Calculated properties

formula & symmetry & case & functional & remark & mean electron effective mass [m_e] & experiment \\
\hline
GaP & R$\bar{3}$m & at 12 GPa & r2SCAN+D3(BJ) & - & 0.28 & GaP (F-43m): electron mass 0.25 m_e (n-type, cyclotron mass, B along [100], pulsed-field cyclotron resonance) \\
ordered LaGa$_{0.5}$Al$_{0.5}$O$_3$ & R$\bar{3}$ & on the lattice of In2GaAlO6 & r2SCAN+rVV10 & - & 0.74 & - \\
β-Si$_3$N$_4$ & - & -0.5% uniaxial strain along [0001] & PBE & - & 0.50 & Si3N4 (amorphous): electron mass 0.5 m_e (film, approximate value) \\
ordered Ga$_{0.5}$Al$_{0.5}$As$_{0.5}$P$_{0.5}$ & Cm & +1.5% uniaxial strain along [100] & r2SCAN & - & 0.37 & - \\
AlInO$_3$ & R3c & - & PBE & - & 0.27 & - \\
ordered Sn$_{0.2}$Si$_{0.8}$C & P3m1 & +1.12% shear strain between [1-100] and [11-20] & GFN1-xTB (tight binding) & doubtful & 0.59 & - \\
MgZnTi2O6 & C2/c & - & PBEsol & doubtful & 2.54 & - \\
WZrO$_5$ & Pmm2 & at 10 GPa & PBE & - & 0.64 & - \\
Ag$_4$NaBr$_5$ & C2/m & +0.8% biaxial strain in the (001) plane & WC & - & 0.21 & - \\
CsLi3S2 & P-3m1 & +1% biaxial strain in the (0001) plane & PBE & - & 0.44 & - \\
Bi$_2$Sb$_4$Te$_9$ & - & 2D sheet, +2% biaxial strain in its plane & PBE & - & 0.09 & - \\
Mg2SnGeN4 & Pc & - & PBEsol & - & 0.20 & - \\
Zr$_3$GeO$_8$ & C2/m & - & LDA (VWN) & - & 0.63 & - \\
GaLiC & P6$_3$/mmc & - & PBE & - & 0.27 & - \\
o-HfO$_2$ & Pca2$_1$ & at 7.5 GPa & PBEsol & - & 1.63 & - \\
TiSiO$_4$ & Imm2 & - & r2SCAN & doubtful & 5.32 & - \\